With transition-state theory on optB88-vdW//r²SCAN+rVV10, we obtain for the reaction O-H* + Hf(OtBu)4 → O-Hf(OtBu)3* + tBuOH (Hf(OtBu)4 = tetrakis(tert-butoxo)hafnium) at a full inhibitor layer of (dimethylamino)trimethylsilane (bound by SiMe3(NMe2) + H* → SiC3H9* + C2H7N; 2.8 per nm²), less one molecule per cell, on amorphous SiO₂ with 4.1 OH per 100 Å² of surface (surface cell area 1.45 nm², p = 10 Pa) (remark: not checked against measurements; one patch of a glass that a learned potential made; the slab has a lower form; with estimated vibrations) an Arrhenius activation energy of the reaction from the adsorbed state at 250 °C of 0.59 eV, a log10 of the first-order rate constant for reaction of the adsorbed species, in s⁻¹, at 250 °C of 5.1, a lg(k_rev/s⁻¹), T = 250 °C of 6.8, a −k_B d ln k_des/d(1/T) of the gaseous product at 250 °C of 0.67 eV, a log10 of the rate coefficient for desorption of the gaseous product in s⁻¹ at 250 °C of 8.9 and a decadic logarithm of the reaction probability per incident molecule at 250 °C of -3.5.
Calculations on the reaction Ru(EtCp)(dmpd) → C14H19Ru* + H* (by C-H scission; Ru(EtCp)(dmpd) = (2,4-dimethylpentadienyl)(ethylcyclopentadienyl)ruthenium) at a full inhibitor layer of butylphosphonic acid (bound by BuPO3H2 → PC4H10O3* + ½ H2; 5.7 per nm²), less one molecule per cell, on Ru(0001) (clean surface) (surface cell area 1.57 nm², p = 10 Pa) with transition-state theory on optB88-vdW//r²SCAN+rVV10 (remark: not checked against measurements; a higher saddle may lie on the way; an unconfirmed saddle; the reference layer relaxed to a lower form; with estimated vibrations) yield an Arrhenius activation energy of the reaction from the adsorbed state at 250 °C of 2.94 eV, a log10 of the first-order rate constant for reaction of the adsorbed species, in s⁻¹, at 250 °C of -14.3 and a decadic logarithm of the reaction probability per incident molecule at 250 °C of -27.0.
With transition-state theory on optB88-vdW//r²SCAN+rVV10, we obtain for the reaction MoCl5 → MoCl4* + Cl* at a full inhibitor layer of p-toluidine (bound by toluidine → C7H8N* + ½ H2; 2.0 per nm²), less one molecule per cell, on bare W(110) (1.48 nm² cell, gas at 10 Pa) (remark: not checked against measurements; from a constrained structure, not a true saddle; with estimated vibrations) an Arrhenius activation energy of the reaction from the adsorbed state at 400 °C of 0.20 eV, a log10 of the first-order rate constant for reaction of the adsorbed species, in s⁻¹, at 400 °C of 11.7 and a log10 of the forward turnover frequency in s⁻¹ at 400 °C, neglecting the reverse reaction of 4.1.
With transition-state theory on r²SCAN+rVV10, we obtain for the reaction Cl* + BuSH → SBu* + HCl (BuSH = butanethiol) on (0001) face of beta-Si₃N₄ with a mixed termination of 6.0 Cl and 6.0 NH per square nanometre (surface cell area 1.50 nm², p = 10 Pa) (remark: this method missed its lab check on sticking probabilities) an Arrhenius activation energy of the reaction from the adsorbed state at 250 °C of 1.90 eV, a lg(A/s⁻¹) for the forward reaction of the adsorbed reactant, T = 250 °C of 10.8, a log10 of the first-order rate constant for reaction of the adsorbed species, in s⁻¹, at 250 °C of -7.4, a lg(k_rev/s⁻¹), T = 250 °C of -4.0 and a decadic logarithm of the reaction probability per incident molecule at 250 °C of -21.4.